DFT results

compound  space group  functional  remark  energy of mixing from AuSn4 and AuIn4 in the Ccce structure [meV/atom]
Au₂In₅Sn₃  P1  PBEsol+D3(BJ)  doubtful: it includes the strain energy of another functional's geometry  -13.61